Calculated properties

We ran Boltzmann equation in the hybrid HSE06 on Te3O8 in C2 (temperature: 300) and found that its HSE06-BTE ⟨κ_l⟩ at room temperature is 8.02 W/m-K, its κ_L along the lowest-κ_L direction (HSE06, 300 K) is 4.11 W/m-K, its ratio of the largest to the smallest principal lattice thermal conductivity at room temperature calculated with the HSE06 hybrid functional is 2.5, its mean relative phonon linewidth at room temperature (HSE06) is 1.1 % and its κ_C/(κ_P + κ_C) at room temperature (phonon BTE, HSE06) is 3.76 %.

When CsBi3Ge2As6O24 in P-3 (temperature: 300) is calculated with Boltzmann equation in the hybrid HSE06, the HSE06-BTE ⟨κ_l⟩ at room temperature is 4.55 W/m-K, the κ_L along the lowest-κ_L direction (HSE06, 300 K) is 1.28 W/m-K, the ratio of the largest to the smallest principal lattice thermal conductivity at room temperature calculated with the HSE06 hybrid functional is 4.8, the mean relative phonon linewidth at room temperature (HSE06) is 1.3 % and the κ_C/(κ_P + κ_C) at room temperature (phonon BTE, HSE06) is 10.19 %.

When MgCoCr4O8 in F-43m (temperature: 300) is calculated with Boltzmann equation in the hybrid HSE06 (remark: without scattering by spins), the HSE06-BTE ⟨κ_l⟩ at room temperature is 50.35 W/m-K, the HSE06-BTE phonon thermal conductivity at room temperature, minimised over all directions is 50.35 W/m-K and the highest-to-lowest directional ratio of lattice thermal conductivity κ_l at room temperature obtained by solving the BTE with HSE06 is 1.00.

When NaGaGeAs2 in R3m (temperature: 300) is calculated with Boltzmann equation in the hybrid HSE06, the HSE06-BTE ⟨κ_l⟩ at room temperature is 4.40 W/m-K, the HSE06-BTE phonon thermal conductivity at room temperature, minimised over all directions is 1.36 W/m-K, the highest-to-lowest directional ratio of lattice thermal conductivity κ_l at room temperature obtained by solving the BTE with HSE06 is 4.35, the mode-averaged relative phonon linewidth ⟨Γ/ω⟩ (HSE06 + BTE, 300 K) is 1.78 % and the κ_C/(κ_P + κ_C) at room temperature (phonon BTE, HSE06) is 2.03 %.

When MgCdCl4 in P2/m (temperature: 300) is calculated with Boltzmann equation in the hybrid HSE06+D3, the HSE06-BTE ⟨κ_l⟩ at room temperature is 2.77 W/m-K, the HSE06-BTE phonon thermal conductivity at room temperature, minimised over all directions is 1.03 W/m-K, the highest-to-lowest directional ratio of lattice thermal conductivity κ_l at room temperature obtained by solving the BTE with HSE06 is 4.01, the mode-averaged relative phonon linewidth ⟨Γ/ω⟩ (HSE06 + BTE, 300 K) is 4.14 % and the κ_C/(κ_P + κ_C) at room temperature (phonon BTE, HSE06) is 6.64 %.

When AlBO3 in P6322 (temperature: 300, grain: 20) is calculated with Boltzmann equation in the hybrid HSE06, the HSE06-BTE ⟨κ_l⟩ at room temperature is 28.36 W/m-K, the HSE06-BTE phonon thermal conductivity at room temperature, minimised over all directions is 27.83 W/m-K, the highest-to-lowest directional ratio of lattice thermal conductivity κ_l at room temperature obtained by solving the BTE with HSE06 is 1.06, the mode-averaged relative phonon linewidth ⟨Γ/ω⟩ (HSE06 + BTE, 300 K) is 0.72 %, the κ_C/(κ_P + κ_C) at room temperature (phonon BTE, HSE06) is 1.45 % and the average lattice thermal conductivity at room temperature for a grain size of 20 nm (HSE06) is 11.8 W/m-K.

We ran Boltzmann equation in the hybrid HSE06 on BaIn4Se7 in Pmn21 (temperature: 300) and found that its HSE06-BTE ⟨κ_l⟩ at room temperature is 0.56 W/m-K, its HSE06-BTE phonon thermal conductivity at room temperature, minimised over all directions is 0.39 W/m-K, its highest-to-lowest directional ratio of lattice thermal conductivity κ_l at room temperature obtained by solving the BTE with HSE06 is 1.95, its mode-averaged relative phonon linewidth ⟨Γ/ω⟩ (HSE06 + BTE, 300 K) is 2.82 % and its κ_C/(κ_P + κ_C) at room temperature (phonon BTE, HSE06) is 20.19 %.

When MoOF3 in Imm2 (temperature: 300) is calculated with Boltzmann equation in the hybrid HSE06+D3 (remark: without scattering by spins), the HSE06-BTE ⟨κ_l⟩ at room temperature is 3.24 W/m-K, the HSE06-BTE phonon thermal conductivity at room temperature, minimised over all directions is 1.59 W/m-K and the highest-to-lowest directional ratio of lattice thermal conductivity κ_l at room temperature obtained by solving the BTE with HSE06 is 4.13.

We ran Boltzmann equation in the hybrid HSE06 on irarsite (IrAsS) in P213 (temperature: 300) and found that its HSE06-BTE ⟨κ_l⟩ at room temperature is 46.33 W/m-K, its HSE06-BTE phonon thermal conductivity at room temperature, minimised over all directions is 46.33 W/m-K, its highest-to-lowest directional ratio of lattice thermal conductivity κ_l at room temperature obtained by solving the BTE with HSE06 is 1.00, its mode-averaged relative phonon linewidth ⟨Γ/ω⟩ (HSE06 + BTE, 300 K) is 0.16 % and its κ_C/(κ_P + κ_C) at room temperature (phonon BTE, HSE06) is 0.12 %.

As measured, CuAlO2 (R-3m) has a thermal conductivity of 3.5 W/(m K) (delafossite, 298 K, bulk material). When 3R-CuAlO2 (temperature: 300) is calculated with Boltzmann equation in the hybrid HSE06, the HSE06-BTE ⟨κ_l⟩ at room temperature is 61.13 W/m-K, the κ_L along the lowest-κ_L direction (HSE06, 300 K) is 53.02 W/m-K, the ratio of the largest to the smallest principal lattice thermal conductivity at room temperature calculated with the HSE06 hybrid functional is 1.5, the mean relative phonon linewidth at room temperature (HSE06) is 0.8 % and the κ_C/(κ_P + κ_C) at room temperature (phonon BTE, HSE06) is 0.24 %.

When AlSiAsO5 in C2/c (temperature: 300) is calculated with Boltzmann equation in the hybrid HSE06, the HSE06-BTE ⟨κ_l⟩ at room temperature is 5.67 W/m-K, the κ_L along the lowest-κ_L direction (HSE06, 300 K) is 3.37 W/m-K, the ratio of the largest to the smallest principal lattice thermal conductivity at room temperature calculated with the HSE06 hybrid functional is 2.1, the mean relative phonon linewidth at room temperature (HSE06) is 1.4 % and the κ_C/(κ_P + κ_C) at room temperature (phonon BTE, HSE06) is 9.11 %.

We ran Boltzmann equation in the hybrid HSE06 on ZnCoAlO4 in P4122 (temperature: 300) and found that its HSE06-BTE ⟨κ_l⟩ at room temperature is 37.82 W/m-K, its κ_L along the lowest-κ_L direction (HSE06, 300 K) is 36.9 W/m-K, its highest-to-lowest directional ratio of lattice thermal conductivity κ_l at room temperature obtained by solving the BTE with HSE06 is 1.07, its mode-averaged relative phonon linewidth ⟨Γ/ω⟩ (HSE06 + BTE, 300 K) is 0.53 % and its κ_C/(κ_P + κ_C) at room temperature (phonon BTE, HSE06) is 1.31 %.

We ran Boltzmann equation in the hybrid HSE06 on Sn5Ge in Ccce (temperature: 300) and found that its HSE06-BTE ⟨κ_l⟩ at room temperature is 10.08 W/m-K, its HSE06-BTE phonon thermal conductivity at room temperature, minimised over all directions is 8.58 W/m-K, its highest-to-lowest directional ratio of lattice thermal conductivity κ_l at room temperature obtained by solving the BTE with HSE06 is 1.26 and its mean relative phonon linewidth at room temperature (HSE06) is 0.8 %.

When LiBO2 in I-42d (temperature: 300) is calculated with Boltzmann equation in the hybrid HSE06, the HSE06-BTE ⟨κ_l⟩ at room temperature is 36.76 W/m-K, the HSE06-BTE phonon thermal conductivity at room temperature, minimised over all directions is 35.98 W/m-K, the highest-to-lowest directional ratio of lattice thermal conductivity κ_l at room temperature obtained by solving the BTE with HSE06 is 1.07, the mode-averaged relative phonon linewidth ⟨Γ/ω⟩ (HSE06 + BTE, 300 K) is 0.75 % and the κ_C/(κ_P + κ_C) at room temperature (phonon BTE, HSE06) is 1.35 %.